First-principles data

When an O atom (neighbours Zn at 1.99 Å (which has 4 O), Zn at 2.03 Å (4 O), Ga at 2.09 Å (5 O), In at 2.19 Å (6 O); 3.19 Å from the defect) at an O vacancy holding two H (charge 0; as two H on metals; the missing O was bonded to 1 In, 1 Ga and 2 Zn; nearest metals Ga at 1.9 Å, Zn at 2.1 Å, Zn at 3.1 Å, In at 3.3 Å and In at 3.4 Å) in a-InGaZnO₄ cooled at a rate of 270 × 10¹² K/s is calculated with r2SCAN meta-GGA (remark: not checked against measurements; a learned potential made the glass; includes a lasting rearrangement of the glass; with the core hole its sign may differ), the initial-state O 1s core-level binding energy shift relative to the O average in the defect-free film is 0.49 eV and the change in the atom's initial-state O 1s binding energy on introducing the defect is 0.77 eV.